Computed values

At the GGA-PBEsol level, Cu_4 on single-layer WS2 (without surface reaction) (remark: the same calculation in r2SCAN+rVV10 missed its lab check) shows an energy of the heaped or upright form less the flat-lying form of 0.07 eV.
At the GGA-PBEsol level, Ni_5 on single-layer MoSe2 (without surface reaction) (remark: the same calculation in r2SCAN+rVV10 missed its lab check; rests on an intact structure that is metastable against reacting with the surface) shows an energy of the heaped or upright form less the flat-lying form of 0.07 eV.
At the GGA-PBEsol level, Pt_6 on TiN(111) with the next N plane completely substituted by NH groups (without surface reaction) (remark: the same calculation in r2SCAN+rVV10 missed its lab check; a lower flat form between the capping groups may have been missed; a larger cell may hold a lower, longer shape; an idealized termination) shows an energy of the heaped or upright form less the flat-lying form of -1.08 eV.
According to RPBE, a 3-atom Cu cluster on θ-TaN(0001), with a full layer of NH in the places of the next N (unreacted with the surface) (remark: the same calculation in r2SCAN+rVV10 missed its lab check; a lower flat form between the capping groups may have been missed; an idealized termination) has an energy of the heaped or upright form less the flat-lying form of -1.09 eV.
At the r²SCAN+rVV10 level, a 5-atom Pd cluster on Ta(110) (unreacted with the surface) (remark: this method missed its lab check) shows an energy of the heaped or upright form less the flat-lying form of 2.64 eV.
According to r²SCAN+rVV10, a cluster of 2 tungsten atoms on an octahedrally coordinated (1T) PtSe2 monolayer (without surface reaction) (remark: this method missed its lab check; rests on an intact structure that is metastable against reacting with the surface; the flat form isn't level) has an energy of the heaped or upright form less the flat-lying form of 0.50 eV.
At the r²SCAN+rVV10 level, Cu_3 cluster adsorbed on Ru(0001) (without surface reaction) (remark: this method missed its lab check; the program warned about an electronic state) shows an energy of the heaped or upright form less the flat-lying form of 1.70 eV.
At the GGA-PBEsol level, a 6-atom Cu cluster on α-cristobalite SiO2(101) at 4.9 Cl nm⁻² (without surface reaction) (remark: the same calculation in r2SCAN+rVV10 missed its lab check; the flat form isn't level) shows an energy of the heaped or upright form less the flat-lying form of -0.72 eV.